DFT results

- Ti2NF2Cl (Pmmm), -3% uniaxial strain along [010]: PET-OMAD-S (machine-learned potential) volume 13 Å3/atom
- Ag2FI (#166): PET-MAD-S 1.6 (machine-learned potential) (remark: doubtful: it relaxed to a cell whose proportions differ from the given one's by over 8%) volume 21 Å3/atom